Calculated properties

crystal, system, method, remark, result
Al substituting for Ni at the coincidence interface of NiAl(110) with bcc Ta(110), "one antisite atom per 0.70 nm², matched at 2:3 surface cells, rotated by 0°, Ta strained by 0.1% and 0.1%", RPBE, "the same calculation in r2SCAN missed its lab check; an idealized interface, with no sites tried inside the Ta; the conductor would break within itself first", negative of the Rice–Wang embrittling potency for an antisite atom on the NiAl fracture surface -0.59 eV
Sc on an Al site at the Σ3 (112)[1-10] symmetric tilt grain boundary of L1_2-ordered Al3Sc, one antisite atom per 1.64 nm², DFT (r2SCAN), not checked against measurements; the host has moments that may be an artifact; the cut leaves faces that lie above the crystal's plain ones, "Rice-Wang embrittlement energy per antisite atom, negative if embrittling, antisite atom at the most stable site of either fracture surface -0.05 eV; ΔW_sep/A, antisite atom at its most stable site on either fracture surface 0.00 J/m^2; ΔE_seg^s, bulk Al3Sc substitutional site → most stable site on either fracture surface, antisite atom (negative if segregation is favored) -1.94 eV"
Al substituting for Ir at the metastable form of the coincidence interface of IrAl(110) with O-terminated α-quartz SiO2(0001), "one antisite atom per 1.27 nm², 10:6 coincidence of surface cells, 0° rotation, SiO2 strained by 1.4% and -0.6%", DFT-PBEsol, "the same calculation in r2SCAN missed its lab check; an idealized interface, with no sites tried inside the SiO2; the partner has distorted; the clean interface may be only metastable; the conductor would break within itself first; the fracture surfaces are metastable; the bare oxygen-rich face may have a lower form", negative of the Rice–Wang embrittling potency for an antisite atom on the IrAl fracture surface 0.86 eV
Al substituting for Cu at the metastable form of the coincidence interface of Al-terminated θ-CuAl2(001) with Ta-terminated WC-type TaN(0001), "one antisite atom per 1.08 nm², 3:15 coincidence of surface cells, 15° rotation, TaN strained by 0.1% and -3.7%", DFT (r2SCAN), "this method missed its lab check; an idealized interface, with no sites tried inside the TaN; the clean interface may be only metastable; the fracture surfaces are metastable; a lower, rearranged form on a fracture surface isn't counted; the host has moments that may be an artifact; the conductor would break within itself first", negative of the Rice–Wang embrittling potency for an antisite atom on the TaN fracture surface -0.13 eV; change in the work of separation per unit area for an antisite atom on the TaN fracture surface -0.02 J/m^2
Ti substituting for Si at the metastable form of the coincidence interface of C54 TiSi2(001) with N-terminated TiN(111), "1 antisite per 1.38 nm², 7:19 surface-cell coincidence, twist 4.2°, TiN strain -3.1% and -3.6%, axes set so that a < b < c", DFT (r2SCAN), "this method missed its lab check; an idealized interface, with no sites tried inside the TiN; the clean interface may be only metastable; the fracture surfaces are metastable; the host has moments that may be an artifact; the conductor would break within itself first", negative of the Rice–Wang embrittling potency for an antisite atom on the TiSi2 fracture surface 1.68 eV; change in the work of separation per unit area for an antisite atom on the TiSi2 fracture surface 0.20 J/m^2
Mo substituting for Si at the coincidence interface of tetragonal MoSi2(110) with two sheets of graphene, "one antisite atom per 0.71 nm², matched at 4:13 surface cells, rotated by 13.9°, graphene strained by 2.1% and 1.8%", RPBE+D4, "the same calculation in r2SCAN missed its lab check; an idealized interface, with no sites tried inside the graphene", negative of the Rice–Wang embrittling potency for an antisite atom on the MoSi2 fracture surface 0.20 eV
atom of aluminum replacing scandium at the coincidence interface joining the (111) face of Al3Sc to the (0001) face of titanium, "one antisite atom per 0.87 nm², matched at 1:4 surface cells, rotated by 0°, Ti strained by -1.6% and -1.6%", RPBE, "the same calculation in r2SCAN missed its lab check; an idealized interface, with no sites tried inside the Ti; the conductor would break within itself first", negative of the Rice–Wang embrittling potency for an antisite atom on the Al3Sc fracture surface 0.70 eV
Ni substituting for Si at the coincidence interface of Pnma NiSi(010) with two sheets of graphene, "antisite areal density 1/(1.13 nm²), 4-to-21 surface-cell match at 12.6° rotation, graphene strained 2.4% and 1% to fit", rev-vdW-DF2, "the same calculation in r2SCAN missed its lab check; an idealized interface, with no sites tried inside the graphene", negative of the Rice–Wang embrittling potency for an antisite atom on the NiSi fracture surface -0.02 eV
Mo substituting for Si at the coincidence interface of tetragonal MoSi2(110) with Ta-terminated WC-type TaN(0001), "one antisite atom per 0.71 nm², matched at 4:9 surface cells, rotated by 0.1°, TaN strained by 2.8% and 2.5%", DFT-PBEsol, "the same calculation in r2SCAN missed its lab check; an idealized interface, with no sites tried inside the TaN; the conductor would break within itself first", negative of the Rice–Wang embrittling potency for an antisite atom on the MoSi2 fracture surface -0.11 eV
Ni substituting for Al at the NiAl(110)/Ta-terminated WC-type TaN(0001) coincidence interface, "one antisite atom per 1.51 nm², 13:20 coincidence of surface cells, 16.1° rotation, TaN strained by 1.5% and -0.6%", DFT (r2SCAN), "this method missed its lab check; an idealized interface, with no sites tried inside the TaN; the host has moments that may be an artifact; the conductor would break within itself first", negative of the Rice–Wang embrittling potency for an antisite atom on the TaN fracture surface 2.02 eV; change in the work of separation per unit area for an antisite atom on the TaN fracture surface 0.21 J/m^2
Si substituting for Co at the coincidence interface of B20 CoSi(001) with Ta-terminated WC-type TaN(0001), "one antisite atom per 1.54 nm², matched at 8:21 surface cells, rotated by 0°, TaN strained by -0.5% and -1.5%", DFT (r2SCAN), "this method missed its lab check; an idealized interface, with no sites tried inside the TaN; the host has moments that may be an artifact; the interface was relaxed in a higher electronic state; the conductor would break within itself first", negative of the Rice–Wang embrittling potency for an antisite atom on the CoSi fracture surface -0.55 eV; change in the work of separation per unit area for an antisite atom on the CoSi fracture surface -0.06 J/m^2
"W replacing Si at the coincidence heterointerface of the tetragonal polymorph of WSi2, (110) face, and the Ta-terminated (0001) face of WC-prototype TaN", "one antisite atom per 0.71 nm², 4:9 coincidence of surface cells, 0.2° rotation, TaN strained by 3.1% and 2.3%", DFT (r2SCAN), "this method missed its lab check; an idealized interface, with no sites tried inside the TaN; the host has moments that may be an artifact; the conductor would break within itself first", negative of the Rice–Wang embrittling potency for an antisite atom on the WSi2 fracture surface -0.35 eV; change in the work of separation per unit area for an antisite atom on the WSi2 fracture surface -0.08 J/m^2
Ti substituting for Si at the coherent interface of C54 TiSi2(001) with O-terminated α-quartz SiO2(0001), "one antisite atom per 0.59 nm², matched at 1:1 surface cells, rotated by 0.1°, SiO2 strained by -2.9% and -3.4%, with a the shortest axis and c the longest", DFT (r2SCAN), "this method missed its lab check; an idealized interface, with no sites tried inside the SiO2; the host has moments that may be an artifact; the conductor would break within itself first; the fracture surfaces are metastable; the bare oxygen-rich face may have a lower form", negative of the Rice–Wang embrittling potency for an antisite atom on the TiSi2 fracture surface 1.09 eV; change in the work of separation per unit area for an antisite atom on the TiSi2 fracture surface 0.30 J/m^2
Ti substituting for Si at the coincidence interface of C54 TiSi2(001) with Si-terminated 3C-SiC(111), "1 antisite per 0.59 nm², 3:7 surface-cell coincidence, twist 10.7°, SiC strain 1.6% and 1%, axes set so that a < b < c", DFT-PBEsol, "the same calculation in r2SCAN missed its lab check; an idealized interface, with no sites tried inside the SiC; includes a transfer of charge that parted faces wouldn't have", negative of the Rice–Wang embrittling potency for an antisite atom on the SiC fracture surface 1.45 eV
Cu substituting for Al at the coincidence interface of Al-terminated θ-CuAl2(001) with TiN(001), "one antisite atom per 0.72 nm², 1:4 coincidence of surface cells, 0° rotation, TiN strained by 0.3% and 0.3%", DFT (r2SCAN), "this method missed its lab check; an idealized interface, with no sites tried inside the TiN", negative of the Rice–Wang embrittling potency for an antisite atom on the TiN fracture surface 2.95 eV; change in the work of separation per unit area for an antisite atom on the TiN fracture surface 0.66 J/m^2
Σ3 (111)[1-10] symmetric tilt CSL boundary in CsCl-type IrAl with Ir substituted by Al, one antisite atom per 0.62 nm², RPBE, not checked against measurements; the fracture surfaces are metastable, "Rice-Wang embrittlement energy per antisite atom, negative if embrittling, antisite atom at the most stable site of either fracture surface -1.09 eV"